Hf3SiO8 (P-43m) / DFT (r2SCAN) / lowest zone-center optical phonon frequency (negative if imaginary) 87.06 cm-1 / lattice thermal conductivity at 300 K, averaged over x, y and z 7.062 W m⁻¹ K⁻¹ / directionally averaged lattice thermal conductivity at 300 K without isotope scattering 7.082 W m⁻¹ K⁻¹
EuGe2-type BaSi$_2$ / DFT (PBEsol) / electronic DOS in a window of about ±0.2 eV centered on the Fermi energy 0.378 states/eV per atom / Fermi velocity averaged over the Fermi surface 5.919 10⁵ m/s
hexagonal CdPbSSe (P-6m2, No. 187) / DFT-LDA / lowest zone-center optical phonon frequency (negative if imaginary) 32.37 cm-1
TaCo2Ni (P4/mmm) / hybrid DFT (HSE06) / electronic DOS in a window of about ±0.2 eV centered on the Fermi energy 0.191 states/eV per atom / spin polarisation near the Fermi level -48.24 % / highest spin moment of any atom 1.129 μB
rhombohedral Ti$_2$HfMo$_2$ (R-3m, No. 166), using the Ti$_2$TaMo$_2$ cell parameters / DFT (r2SCAN) / ⟨d$_{NN}$⟩ 2.634 Å / Hf-site bond length averaged over the 14 nearest neighbours 2.964 Å
Ta2Ru (I4/mcm) / DFT (PBEsol) / cell volume per atom 16.9 Å³/atom
orthorhombic ordered Sc$_{0.75}$Al$_{0.25}$N (Cmmm, No. 65) / M05-2X / calculated E$_g$ 4.17 eV
monoclinic Ag$_4$In (C2/m, No. 12) / DFT (r2SCAN) / λ 0.288 / electron mean free path at 300 K 20.57 nm
cubic MgNi$_3$S$_4$ (P-43m, No. 215) / DFT (r2SCAN) / lowest zone-center optical phonon frequency (negative if imaginary) 100.6 cm-1
tetragonal Mn$_2$CoIn (P4mm, No. 99) / DFT (r2SCAN) / electronic DOS in a window of about ±0.2 eV centered on the Fermi energy 0.780 states/eV per atom / Fermi velocity averaged over the Fermi surface 2.715 10⁵ m/s / spin polarisation near the Fermi level -48.98 %
orthorhombic VWRhAg (Pmmm, No. 47) / DFT (r2SCAN) / electronic DOS in a window of about ±0.2 eV centered on the Fermi energy 0.708 states/eV per atom / Fermi velocity averaged over the Fermi surface 3.976 10⁵ m/s / isotropic shear modulus μ (Hill approximation) 100.1 GPa / Young's modulus E in the Hill approximation 263.0 GPa / ν$_{VRH}$ 0.314 / polycrystalline longitudinal elastic wave velocity v$_l$ 5.412 km/s
rhombohedral ordered In$_{0.2}$Ga$_{0.6}$Al$_{0.2}$N (R3m, No. 160) / PET-OMAD-S (machine-learned potential) / lowest zone-center optical phonon frequency (negative if imaginary) 68.70 cm-1 / lattice thermal conductivity at 300 K, averaged over x, y and z 61.68 W m⁻¹ K⁻¹ / lattice thermal conductivity perpendicular to the c axis at 300 K 76.03 W m⁻¹ K⁻¹ / directionally averaged lattice thermal conductivity at 300 K without isotope scattering 65.93 W m⁻¹ K⁻¹
SrLaNO (R3m) / PET-OMat-S (machine-learned potential) / compression modulus 97 GPa
tetragonal ordered Hf$_{0.5}$Zr$_{1.5}$Ag (P4mm, No. 99) / MS-B86bl / electronic DOS in a window of about ±0.2 eV centered on the Fermi energy 0.519 states/eV per atom
trigonal HfSnS$_4$ (P3m1, No. 156), +4.5% axial strain in the [1-100] direction / r2SCAN+D3(BJ) (remark: without LO-TO splitting) / highest optical phonon frequency at Γ 349 cm-1
rhombohedral NaLi2AsBr6 (R-3) / hybrid DFT (HSE06) / cell volume per atom 27.6 Å³/atom